Relaxed structures from a DFT study of these cases:
- F on N's site with added H near the interface of SiO2 on the polar faces of GaN
- F on N's site near the interface of SiO2 on the polar faces of GaN

They can include metastable forms and reference structures, such as a clean host or a free molecule. Learned potentials proposed many of the starting structures, and made any amorphous part.

A periodic cell (FGa79H6N74O73Si33), relaxed in r2SCAN:
266
Lattice="11.4786 0 0 -0.4415 11.4701 0 0.483 -0.349 25.1699" pbc="T T T"
N 2.322 8.834 0.435
N 8.476 7.187 0.504
N 4.609 11.099 0.606
N 9.401 4.166 0.685
N 6.269 4.869 0.741
N 3.247 5.72 0.719
N 0.138 6.472 0.705
N 5.428 7.996 0.693
N 1.908 0.446 0.845
N 1.038 3.45 0.828
N 10.727 9.545 0.822
N 7.735 10.34 0.844
N 10.335 1.168 0.888
N 7.204 1.911 0.888
N 4.135 2.709 0.968
Ga 4.091 9.333 1.222
Ga 11.151 4.723 1.333
Ga 8.035 5.417 1.262
Ga 1.901 7.048 1.264
Ga 10.268 7.718 1.253
Ga 7.217 8.531 1.333
Ga 1.045 10.074 1.315
Ga 6.773 0.099 1.388
Ga 3.737 0.871 1.352
Ga 8.99 2.407 1.407
Ga 2.786 3.981 1.433
Ga 5.022 6.187 1.384
Ga 0.58 1.69 1.487
Ga 5.901 3.18 1.534
Ga 9.472 10.871 1.488
N 8.086 5.472 3.244
N 1.921 7.031 3.247
N 10.263 7.754 3.243
N 4.111 9.3 3.225
N 6.767 0.101 3.347
N 3.698 0.878 3.334
N 11.187 4.708 3.282
N 5.017 6.235 3.329
N 7.21 8.511 3.29
N 1.037 10.052 3.278
N 0.6 1.66 3.406
N 8.963 2.398 3.352
N 5.891 3.187 3.448
N 2.793 3.963 3.364
N 9.433 10.82 3.41
Ga 9.414 4.202 3.903
Ga 0.137 6.504 3.889
Ga 5.433 8.031 3.935
Ga 2.365 8.8 3.928
Ga 10.756 9.517 3.944
Ga 1.928 0.361 3.957
Ga 10.305 1.147 4.006
Ga 7.207 1.885 4.002
Ga 4.108 2.669 4.006
Ga 1.025 3.456 3.979
Ga 6.362 4.987 4.018
Ga 3.24 5.754 3.95
Ga 8.524 7.224 3.957
Ga 7.652 10.294 3.973
Ga 4.559 11.062 3.962
N 9.462 4.155 5.806
N 1.912 0.362 5.912
N 7.18 1.9 5.94
N 1.04 3.434 5.908
N 3.252 5.749 5.9
N 0.141 6.509 5.864
N 8.517 7.218 5.928
N 5.44 8.029 5.916
N 2.365 8.815 5.893
N 10.758 9.53 5.903
N 7.645 10.298 5.932
N 4.557 11.071 5.928
N 10.309 1.12 5.951
N 4.106 2.682 5.961
N 6.379 4.997 5.978
Ga 3.665 0.88 6.548
Ga 0.608 1.654 6.546
Ga 8.964 2.414 6.495
Ga 11.188 4.703 6.488
Ga 1.916 7.024 6.493
Ga 10.268 7.764 6.529
Ga 9.426 10.794 6.544
Ga 6.765 0.116 6.564
Ga 5.885 3.222 6.564
Ga 2.773 3.979 6.555
Ga 5.016 6.244 6.587
Ga 7.21 8.511 6.575
Ga 4.125 9.293 6.579
Ga 1.026 10.064 6.564
Ga 8.212 5.382 6.712
N 8.914 2.424 8.424
N 11.179 4.712 8.434
N 1.88 7.066 8.423
N 6.74 0.17 8.526
N 3.631 0.887 8.505
N 0.603 1.66 8.506
N 5.816 3.241 8.528
N 2.711 4.002 8.502
N 10.238 7.815 8.502
N 1.014 10.093 8.547
N 9.428 10.807 8.502
N 4.889 6.285 8.556
N 7.167 8.616 8.552
N 4.12 9.312 8.559
Ga 9.294 4.306 8.863
Ga 10.263 1.182 8.998
Ga 0.123 6.516 8.99
Ga 7.162 1.976 9.134
Ga 4.009 2.695 9.077
Ga 2.324 8.799 9.145
Ga 4.536 11.129 9.132
Ga 1.892 0.395 9.222
Ga 0.958 3.449 9.171
Ga 3.115 5.789 9.181
Ga 5.443 8.021 9.232
Ga 10.76 9.569 9.219
Ga 7.649 10.405 9.172
F 7.446 5.995 9.318
Ga 8.542 7.569 9.349
Ga 5.888 4.918 9.435
N 10.205 1.208 10.873
N 9.274 4.276 10.895
N 0.193 6.546 10.856
N 3.953 2.762 10.965
N 7.092 1.983 11.085
N 3.18 5.777 11.115
N 2.352 8.81 11.097
N 7.716 10.395 11.129
N 4.515 11.16 11.119
N 0.853 3.444 11.194
N 1.899 0.421 11.277
N 8.52 7.356 11.279
N 5.466 8.052 11.262
N 10.78 9.514 11.263
N 6.109 4.934 11.374
Ga 11.027 4.852 11.516
Ga 4.107 9.349 11.491
Ga 8.902 2.484 11.592
Ga 6.779 0.189 11.707
Ga 3.709 1.044 11.742
Ga 0.4 1.592 11.703
Ga 7.967 5.478 11.717
Ga 10.364 7.619 11.739
Ga 9.518 10.94 11.677
Ga 5.675 3.094 11.812
Ga 2.666 4.005 11.798
Ga 1.851 7.012 11.792
Ga 7.236 8.666 11.949
Ga 1.082 10.057 11.921
Ga 4.845 6.288 12.031
O 10.611 6.009 13.036
O 10.956 0.381 13.175
O 4.827 2.042 13.241
H 2.685 3.953 13.324
H 1.629 6.985 13.302
O 8.973 2.094 13.376
O 6.618 -0.09 13.456
O 8.16 5.273 13.507
O 7.361 9.003 13.731
O 1.456 9.814 13.67
O 4.76 6.411 13.845
Si 9.813 1.01 14.222
Si 9.561 5.584 14.217
Si 7.05 10.44 14.422
O 8.478 11.211 14.72
Si 4.912 2.453 14.838
O 6.02 3.658 14.87
O 3.121 8.117 14.939
O 10.083 4.3 15.017
Si 2.366 9.545 14.957
O 3.542 10.678 14.96
Si 3.888 6.715 15.17
O 9.556 6.874 15.205
O 3.463 2.952 15.341
O 2.775 5.529 15.371
O 10.562 1.732 15.456
O 0.941 3.56 15.713
O 6.098 10.319 15.741
O 5.386 1.246 15.789
Si 10.857 3.248 15.957
Si 2.457 4.058 15.963
O 7.333 5.869 15.999
Si 4.712 11.121 16
Si 6.746 4.342 16.155
O 1.518 9.64 16.315
Si 8.487 6.97 16.405
O 4.748 6.834 16.577
O 7.87 3.322 16.703
O 8.167 8.546 16.661
O 10.485 9.886 16.858
O 5.593 4.476 17.292
O 10.317 3.362 17.496
O 2.616 4.107 17.548
Si 0.476 9.617 17.521
Si 9.008 9.666 17.496
O 4.193 10.815 17.498
O 8.103 10.994 17.684
O 9.095 6.47 17.823
Si 5.247 5.96 17.873
Si 8.781 3.221 18.052
O 0.523 8.176 18.286
O 0.881 10.805 18.564
O 6.59 6.46 18.678
O 8.53 1.84 18.831
Si 2.736 4.869 18.95
O 4.053 5.822 18.948
Si 4.853 -0.168 19.028
Si 7.989 0.329 18.994
Si 8.124 5.995 19.04
O 9.37 9.215 19.018
O 6.399 0.276 19.139
O 8.322 4.385 19.091
O 1.444 5.81 19.21
O 3.97 1.17 19.286
Si 0.983 7.315 19.586
O 2.889 3.665 19.997
O 4.014 10.056 20.01
Si 1.18 -0.133 20.097
O 2.263 8.057 20.233
O 1.635 1.405 20.319
Si 3.115 2.103 20.312
O 8.132 11.095 20.34
O 8.599 6.648 20.428
Si 9.414 10.119 20.373
O 10.68 11.111 20.523
O 11.224 7.166 20.639
Si 2.867 9.378 20.947
O 1.675 10.465 21.079
Si 9.761 7.377 21.29
O 9.453 8.959 21.484
O 3.97 2.18 21.679
O 5.37 0.02 22.328
O 3.265 8.918 22.46
Si 4.852 1.457 22.805
O 9.662 6.741 22.802
O 5.744 8.938 23.41
O 4.943 4.454 23.5
O 11.078 4.582 23.524
O 1.151 7.625 23.492
O 6.068 2.218 23.57
O 9.811 2.209 23.599
O 8.384 4.392 23.62
O 2.35 5.016 23.562
O 1.146 1.159 23.715
O 6.987 6.539 23.653
O 7.805 -0.269 23.799
O 4.29 6.893 23.801
O 8.328 8.613 23.834
Si 2.317 8.677 23.776
O 9.927 10.625 23.817
Ga 5.616 10.68 23.778
Ga 0.786 5.881 23.917
Si 8.542 7.028 23.936
O 1.662 10.173 23.876
O 3.723 1.008 23.951
Si 9.815 3.748 24.031
Ga 6.625 3.987 23.964
Ga 10.879 0.865 24.086
Si 3.799 5.361 24.091
Si 5.752 7.538 24.091
Si 8.461 10.147 24.242
Si 2.335 0.253 24.255
H 7.637 1.528 25.032
H 1.542 3.043 24.975
H 11.156 9.315 24.974
H 4.706 2.382 25.123

A periodic cell (FGa79H6N74O73Si33, charge +1, net moment 1 μB), relaxed in r2SCAN:
266
Lattice="11.4786 0 0 -0.4415 11.4701 0 0.483 -0.349 25.1699" pbc="T T T"
N 2.309 8.846 0.434
N 8.464 7.199 0.505
N 4.599 11.11 0.601
N 9.39 4.177 0.694
N 6.254 4.88 0.743
N 3.23 5.732 0.714
N 0.127 6.482 0.703
N 5.415 8.009 0.683
N 1.895 0.458 0.846
N 1.024 3.462 0.834
N 10.715 9.559 0.82
N 7.726 10.354 0.843
N 10.324 1.179 0.893
N 7.196 1.921 0.887
N 4.118 2.72 0.965
Ga 8.021 5.428 1.248
Ga 10.26 7.731 1.236
Ga 4.077 9.346 1.21
Ga 3.725 0.88 1.341
Ga 11.139 4.736 1.329
Ga 1.888 7.061 1.254
Ga 7.201 8.547 1.312
Ga 1.034 10.086 1.308
Ga 6.761 0.109 1.378
Ga 8.98 2.416 1.405
Ga 2.772 3.995 1.429
Ga 5.004 6.202 1.365
Ga 0.57 1.7 1.487
Ga 5.886 3.185 1.518
Ga 9.461 10.884 1.484
N 8.07 5.487 3.25
N 1.906 7.043 3.247
N 10.259 7.771 3.234
N 4.097 9.313 3.221
N 6.755 0.115 3.345
N 3.684 0.889 3.331
N 11.172 4.72 3.291
N 4.994 6.253 3.316
N 7.191 8.532 3.275
N 1.026 10.066 3.278
N 0.588 1.673 3.412
N 8.953 2.412 3.362
N 5.875 3.189 3.438
N 2.779 3.975 3.367
N 9.422 10.834 3.414
Ga 9.403 4.213 3.886
Ga 3.223 5.768 3.943
Ga 0.127 6.518 3.883
Ga 8.514 7.26 3.906
Ga 5.417 8.046 3.918
Ga 2.353 8.813 3.922
Ga 10.748 9.534 3.937
Ga 1.917 0.372 3.953
Ga 10.295 1.159 4.007
Ga 7.194 1.894 3.997
Ga 4.091 2.676 3.997
Ga 1.013 3.467 3.98
Ga 6.324 4.993 3.965
Ga 7.639 10.31 3.963
Ga 4.546 11.075 3.953
N 9.437 4.179 5.829
N 1.9 0.374 5.915
N 7.173 1.912 5.945
N 1.019 3.45 5.919
N 6.333 5.001 5.94
N 3.24 5.759 5.901
N 0.129 6.517 5.87
N 8.511 7.269 5.891
N 5.429 8.041 5.907
N 2.354 8.824 5.893
N 10.75 9.544 5.902
N 7.634 10.312 5.931
N 4.547 11.083 5.926
N 10.294 1.142 5.963
N 4.092 2.691 5.96
Ga 3.654 0.888 6.548
Ga 8.947 2.426 6.503
Ga 11.174 4.721 6.495
Ga 8.143 5.45 6.466
Ga 1.909 7.036 6.494
Ga 10.27 7.781 6.524
Ga 9.416 10.805 6.538
Ga 6.753 0.124 6.562
Ga 0.6 1.664 6.552
Ga 5.868 3.22 6.556
Ga 2.762 3.989 6.551
Ga 4.997 6.265 6.575
Ga 7.189 8.534 6.564
Ga 4.112 9.306 6.571
Ga 1.018 10.076 6.565
N 8.904 2.434 8.443
N 1.895 7.06 8.429
N 6.744 0.159 8.529
N 3.63 0.893 8.508
N 0.599 1.667 8.518
N 5.829 3.243 8.522
N 2.715 4.011 8.503
N 11.163 4.718 8.451
N 10.237 7.801 8.498
N 7.168 8.581 8.548
N 9.422 10.801 8.499
N 4.941 6.285 8.556
N 4.118 9.314 8.555
N 1.009 10.093 8.552
Ga 10.27 1.157 9.012
Ga 0.138 6.528 9.008
Ga 7.147 1.959 9.15
Ga 4.018 2.701 9.077
Ga 9.446 4.149 9.077
F 7.731 5.725 9.05
Ga 2.325 8.802 9.149
Ga 4.531 11.13 9.136
Ga 1.895 0.395 9.232
Ga 0.984 3.446 9.192
Ga 3.147 5.79 9.186
Ga 5.435 8.035 9.237
Ga 10.755 9.562 9.222
Ga 7.649 10.385 9.177
Ga 8.538 7.53 9.331
Ga 5.955 4.927 9.412
N 10.211 1.196 10.888
N 0.202 6.534 10.87
N 3.971 2.763 10.963
N 9.323 4.234 11.003
N 7.103 1.972 11.096
N 3.201 5.774 11.113
N 2.356 8.806 11.099
N 7.721 10.378 11.128
N 4.518 11.158 11.122
N 0.875 3.436 11.213
N 8.503 7.313 11.243
N 1.908 0.415 11.286
N 6.153 4.948 11.341
N 5.466 8.055 11.259
N 10.777 9.498 11.265
Ga 4.106 9.352 11.509
Ga 11.082 4.853 11.597
Ga 6.781 0.171 11.718
Ga 0.409 1.577 11.724
Ga 8.904 2.433 11.658
Ga 10.358 7.606 11.737
Ga 9.521 10.922 11.694
Ga 3.721 1.048 11.757
Ga 5.69 3.097 11.808
Ga 2.694 4.004 11.808
Ga 7.988 5.463 11.758
Ga 1.871 7.012 11.799
Ga 7.236 8.65 11.945
Ga 1.084 10.048 11.931
Ga 4.863 6.29 12.027
O 10.61 6.039 13.056
O 10.955 0.362 13.185
O 4.851 2.04 13.235
H 2.715 3.952 13.332
H 1.647 6.957 13.307
O 8.947 2.038 13.424
O 6.633 -0.135 13.458
O 8.172 5.281 13.537
O 7.385 8.966 13.724
O 1.461 9.796 13.672
O 4.781 6.395 13.836
Si 9.577 5.582 14.25
Si 9.819 0.968 14.259
Si 7.06 10.396 14.433
O 8.492 11.159 14.74
Si 4.934 2.443 14.841
O 6.039 3.651 14.87
O 3.138 8.102 14.92
O 10.12 4.268 14.981
Si 2.374 9.528 14.962
O 3.546 10.666 14.96
Si 3.903 6.7 15.165
O 9.585 6.854 15.248
O 3.483 2.939 15.337
O 2.791 5.512 15.352
O 10.576 1.706 15.474
O 0.962 3.534 15.704
O 6.095 10.28 15.738
O 5.412 1.225 15.772
Si 10.877 3.229 15.959
Si 2.474 4.045 15.961
O 7.349 5.861 16.01
Si 4.719 11.104 16.001
Si 6.758 4.335 16.164
O 1.524 9.613 16.315
Si 8.496 6.964 16.432
O 4.76 6.82 16.57
O 7.886 3.316 16.704
O 8.174 8.542 16.66
O 10.489 9.885 16.858
O 5.6 4.467 17.294
O 10.329 3.368 17.489
O 2.625 4.11 17.543
Si 0.479 9.612 17.523
Si 9.012 9.664 17.499
O 4.199 10.816 17.499
O 8.101 10.989 17.683
O 9.102 6.473 17.85
Si 5.253 5.952 17.875
Si 8.795 3.217 18.056
O 0.519 8.176 18.294
O 0.888 10.806 18.556
O 6.594 6.45 18.684
O 8.55 1.833 18.829
Si 2.737 4.871 18.947
O 4.056 5.822 18.944
Si 4.858 -0.165 19.031
Si 7.993 0.327 18.995
O 9.371 9.209 19.019
O 6.403 0.284 19.138
O 8.331 4.377 19.096
Si 8.126 5.987 19.058
O 1.446 5.81 19.205
O 3.972 1.171 19.29
Si 0.984 7.313 19.59
O 2.886 3.667 19.992
O 4.018 10.057 20.01
Si 1.18 -0.131 20.089
O 2.263 8.056 20.238
O 1.631 1.408 20.311
Si 3.11 2.106 20.309
O 8.132 11.09 20.341
O 8.595 6.639 20.449
Si 9.416 10.116 20.373
O 10.68 11.11 20.515
O 11.226 7.158 20.646
Si 2.865 9.382 20.942
O 1.674 10.469 21.074
Si 9.764 7.377 21.294
O 9.457 8.959 21.487
O 3.955 2.19 21.684
O 5.365 0.035 22.318
O 3.256 8.932 22.463
Si 4.842 1.467 22.802
O 9.667 6.749 22.813
O 5.738 8.949 23.4
O 4.932 4.463 23.5
O 11.073 4.579 23.533
O 1.135 7.637 23.495
O 6.057 2.227 23.576
O 9.787 2.213 23.614
O 8.375 4.409 23.632
O 2.336 5.025 23.558
O 6.978 6.547 23.649
O 1.136 1.179 23.723
O 7.796 -0.257 23.802
O 4.279 6.903 23.796
O 8.318 8.622 23.839
Si 2.3 8.691 23.77
O 9.922 10.634 23.82
Ga 5.609 10.69 23.763
Ga 0.773 5.89 23.905
Si 8.534 7.035 23.931
O 1.642 10.184 23.879
O 3.718 1.008 23.954
Si 9.803 3.755 24.034
Ga 6.614 3.995 23.955
Ga 10.87 0.876 24.082
Si 3.785 5.372 24.082
Si 5.741 7.548 24.077
Si 8.453 10.158 24.238
Si 2.323 0.264 24.252
H 7.636 1.537 25.03
H 1.526 3.054 24.98
H 11.145 9.334 24.973
H 4.685 2.395 25.119

A periodic cell (FGa79H6N74O73Si33, charge +4), relaxed in r2SCAN:
266
Lattice="11.4786 0 0 -0.4415 11.4701 0 0.483 -0.349 25.1699" pbc="T T T"
N 2.305 8.854 0.425
N 8.458 7.212 0.516
N 4.594 11.123 0.604
N 9.383 4.192 0.71
N 6.252 4.899 0.75
N 3.226 5.741 0.713
N 0.121 6.489 0.702
N 5.408 8.023 0.677
N 1.893 0.468 0.841
N 1.014 3.474 0.847
N 10.711 9.57 0.824
N 7.721 10.366 0.848
N 10.318 1.189 0.902
N 7.196 1.934 0.889
N 4.106 2.727 0.95
Ga 1.878 7.073 1.249
Ga 10.258 7.743 1.231
Ga 4.069 9.356 1.207
Ga 3.716 0.888 1.344
Ga 11.133 4.75 1.342
Ga 8.022 5.446 1.263
Ga 7.195 8.562 1.309
Ga 1.029 10.097 1.306
Ga 6.759 0.122 1.381
Ga 8.98 2.433 1.417
Ga 2.763 4.005 1.431
Ga 4.994 6.224 1.363
Ga 0.568 1.71 1.486
Ga 5.876 3.192 1.502
Ga 9.456 10.893 1.488
N 1.901 7.052 3.247
N 10.262 7.783 3.237
N 4.093 9.323 3.218
N 6.751 0.128 3.346
N 3.68 0.896 3.331
N 11.162 4.729 3.316
N 8.063 5.5 3.282
N 4.982 6.266 3.313
N 7.185 8.548 3.275
N 1.026 10.076 3.277
N 0.585 1.681 3.417
N 8.955 2.432 3.384
N 5.867 3.192 3.427
N 2.774 3.983 3.371
N 9.42 10.847 3.419
Ga 9.401 4.224 3.915
Ga 6.293 4.994 3.938
Ga 3.213 5.777 3.942
Ga 0.128 6.53 3.889
Ga 8.516 7.293 3.889
Ga 5.413 8.06 3.915
Ga 2.351 8.821 3.922
Ga 10.751 9.548 3.936
Ga 1.915 0.379 3.958
Ga 10.296 1.166 4.017
Ga 7.191 1.902 3.999
Ga 4.084 2.678 3.996
Ga 1.01 3.473 3.987
Ga 7.636 10.325 3.963
Ga 4.544 11.083 3.954
N 1.898 0.382 5.921
N 7.176 1.918 5.948
N 1.007 3.459 5.933
N 9.397 4.228 5.913
N 6.3 4.999 5.935
N 3.235 5.762 5.906
N 0.133 6.521 5.882
N 8.516 7.298 5.898
N 5.429 8.046 5.904
N 2.354 8.828 5.897
N 10.754 9.557 5.901
N 7.637 10.324 5.93
N 4.548 11.088 5.926
N 10.292 1.161 5.975
N 4.086 2.693 5.96
Ga 8.073 5.51 6.279
Ga 8.94 2.432 6.527
Ga 11.174 4.735 6.518
Ga 1.912 7.044 6.498
Ga 10.291 7.798 6.524
Ga 9.418 10.815 6.54
Ga 6.753 0.128 6.566
Ga 3.653 0.887 6.553
Ga 0.601 1.669 6.567
Ga 5.86 3.205 6.553
Ga 2.76 3.991 6.553
Ga 4.982 6.28 6.569
Ga 7.179 8.559 6.561
Ga 4.112 9.314 6.572
Ga 1.022 10.084 6.572
N 1.925 7.05 8.443
N 6.761 0.141 8.53
N 3.643 0.887 8.512
N 0.61 1.666 8.533
N 8.913 2.443 8.463
N 5.852 3.223 8.515
N 2.729 4.007 8.513
N 11.158 4.717 8.478
N 10.271 7.791 8.492
N 7.19 8.546 8.538
N 9.435 10.793 8.499
F 8.079 5.517 8.573
N 4.997 6.27 8.556
N 4.136 9.305 8.554
N 1.024 10.09 8.56
Ga 10.284 1.139 9.029
Ga 0.165 6.524 9.022
Ga 4.032 2.687 9.08
Ga 4.545 11.122 9.145
Ga 7.161 1.933 9.166
Ga 1.006 3.438 9.212
Ga 9.541 4.054 9.203
Ga 3.179 5.779 9.181
Ga 5.454 8.035 9.244
Ga 2.345 8.805 9.154
Ga 10.771 9.56 9.232
Ga 7.668 10.367 9.182
Ga 1.91 0.392 9.252
Ga 8.574 7.506 9.292
Ga 5.99 4.894 9.386
N 10.228 1.185 10.902
N 0.23 6.521 10.887
N 3.996 2.753 10.966
N 7.124 1.95 11.105
N 9.36 4.206 11.072
N 3.232 5.759 11.124
N 2.378 8.8 11.109
N 7.742 10.356 11.124
N 4.535 11.151 11.121
N 0.899 3.426 11.244
N 8.514 7.266 11.183
N 5.482 8.049 11.25
N 1.927 0.407 11.3
N 6.203 4.939 11.294
N 10.786 9.48 11.265
Ga 4.13 9.352 11.533
Ga 6.799 0.147 11.731
Ga 8.916 2.394 11.706
Ga 11.122 4.849 11.659
Ga 10.366 7.595 11.739
Ga 9.532 10.906 11.713
Ga 3.745 1.035 11.78
Ga 0.421 1.553 11.76
Ga 5.719 3.076 11.81
Ga 2.726 3.984 11.801
Ga 8.017 5.447 11.776
Ga 1.903 7.014 11.771
Ga 7.257 8.625 11.929
Ga 1.09 10.042 11.941
Ga 4.912 6.288 12.009
O 10.622 6.066 13.07
O 10.968 0.345 13.193
O 4.876 2.014 13.227
H 2.773 3.951 13.336
H 1.71 6.914 13.303
O 8.919 1.971 13.453
O 8.184 5.296 13.547
O 6.191 11.239 13.452
O 7.428 8.898 13.708
O 1.455 9.751 13.672
O 4.827 6.38 13.812
Si 9.82 0.92 14.286
Si 9.592 5.574 14.271
Si 7.081 10.319 14.435
O 8.509 11.092 14.732
Si 4.959 2.401 14.848
O 6.048 3.622 14.875
O 10.153 4.226 14.923
O 3.116 8.039 14.873
Si 2.374 9.483 14.96
O 3.562 10.6 14.951
Si 3.923 6.657 15.131
O 2.816 5.447 15.25
O 3.496 2.883 15.335
O 9.615 6.82 15.288
O 10.571 1.671 15.49
O 5.435 1.165 15.75
O 0.975 3.482 15.674
O 6.105 10.206 15.73
Si 10.885 3.202 15.946
Si 2.48 4.001 15.924
O 7.358 5.84 16.019
Si 4.738 11.044 15.992
Si 6.77 4.31 16.172
O 1.528 9.559 16.312
O 4.749 6.775 16.547
Si 8.504 6.944 16.454
O 7.901 3.295 16.701
O 8.175 8.523 16.652
O 10.487 9.865 16.852
O 5.604 4.443 17.296
O 10.342 3.38 17.47
O 2.624 4.178 17.495
Si 0.474 9.585 17.517
Si 9.009 9.647 17.495
O 4.214 10.772 17.493
O 8.097 10.972 17.672
Si 5.266 5.929 17.873
O 9.106 6.469 17.875
Si 8.813 3.207 18.054
O 0.512 8.157 18.299
O 0.891 10.781 18.544
O 6.596 6.433 18.686
O 8.583 1.817 18.82
Si 2.733 4.891 18.926
O 4.056 5.834 18.934
Si 4.869 -0.17 19.011
Si 7.999 0.323 18.982
O 9.367 9.192 19.016
O 6.404 0.301 19.12
O 8.337 4.36 19.097
Si 8.13 5.968 19.074
O 3.96 1.156 19.249
O 1.447 5.813 19.23
Si 0.977 7.314 19.604
O 2.888 3.653 19.93
O 4.034 10.08 20.036
Si 1.162 -0.139 20.064
Si 3.079 2.09 20.241
O 2.255 8.072 20.249
O 1.599 1.41 20.256
O 8.12 11.08 20.333
Si 9.401 10.102 20.365
O 8.592 6.612 20.475
O 10.674 11.087 20.511
O 11.226 7.164 20.667
Si 2.859 9.401 20.936
O 1.68 10.501 21.071
Si 9.758 7.375 21.298
O 9.431 8.953 21.492
O 3.893 2.164 21.644
O 5.467 0.103 22.31
O 3.25 8.973 22.476
Si 4.792 1.49 22.763
O 9.682 6.766 22.836
O 5.706 8.961 23.396
O 5.983 2.306 23.533
O 4.936 4.467 23.492
O 11.088 4.555 23.544
O 1.141 7.627 23.486
O 8.396 4.437 23.629
O 2.329 5.008 23.563
O 1.127 1.203 23.736
O 9.748 2.211 23.656
O 6.975 6.538 23.657
O 7.783 -0.24 23.814
O 4.295 6.883 23.769
O 8.273 8.627 23.849
Si 2.279 8.707 23.764
O 9.914 10.637 23.833
Ga 5.599 10.697 23.791
O 3.72 0.953 23.912
Ga 0.764 5.887 23.892
Si 8.536 7.044 23.935
O 1.588 10.184 23.885
Si 9.806 3.759 24.046
Ga 6.643 4.098 23.955
Ga 10.861 0.882 24.073
Si 3.768 5.373 24.088
Si 5.742 7.555 24.071
Si 2.3 0.261 24.244
Si 8.441 10.165 24.24
H 7.674 1.545 25.032
H 1.507 3.074 24.991
H 11.138 9.35 24.977
H 4.661 2.404 25.104
